When Ti3Fe4Ru2Si3 (space group I4/mmm, #139) (temperature: 300) is calculated with Boltzmann equation in PET-OMat, on a structure that the potential relaxed and DFT didn't, the κ_C/(κ_P + κ_C) at room temperature (phonon BTE, ML potential) is 2 %, the fractional four-phonon scattering rate Γ_4/Γ_tot of heat-carrying phonons at room temperature from the Boltzmann transport equation (BTE) using an ML interatomic potential is 6 % and the phonon mean free path at which the normalized cumulative κ_L reaches 0.5 (BTE with an MLFF, T = 300 K) is 29.4 nm.